{"compound": "YZrCoNiAl", "space_group": "Pmm2", "system": "1 + 1 superlattice", "method": "GGA-PBEsol", "formation energy per atom [eV atom⁻¹]": -0.44}
{"compound": "FeCu₃Se₂S₂", "space_group": "P4̄2m, No. 111", "system": "2/2 SL", "method": "r²SCAN", "formation energy per atom [eV atom⁻¹]": -0.34}
{"compound": "GaAlAg₂O₄", "space_group": "R3̄m, No. 166", "system": "1/1 SL", "method": "MACE-MPA-0 (machine-learned potential)", "formation energy per atom [eV atom⁻¹]": -1.73}
{"compound": "Cu₄RhTi", "space_group": "F4̄3m, No. 216", "method": "HSE", "formation energy per atom [eV atom⁻¹]": -0.15}
{"compound": "AuTaZr₂", "space_group": "P4/mmm, No. 123", "method": "RPA@r2SCAN", "formation energy per atom [eV atom⁻¹]": -0.23}
{"compound": "CsAuCl4", "space_group": "C2/c", "method": "r²SCAN", "formation energy per atom [eV atom⁻¹]": -1.15}
{"compound": "Ga₄P₂SbAs", "space_group": "Cm, No. 8", "system": "1/1 SL", "method": "GGA-PBEsol", "formation energy per atom [eV atom⁻¹]": -0.25}
{"compound": "GaAlTe₃", "space_group": "Pmm2, No. 25", "system": "2/2 SL", "method": "HSE", "formation energy per atom [eV atom⁻¹]": -0.49}